formula & symmetry & method & calculated band gap [eV] \\
\hline
tetragonal CaCu$_{4}$As$_{2}$ & P4$_{2}$/mnm, no. 136 & HSE06 hybrid DFT & 0.00 \\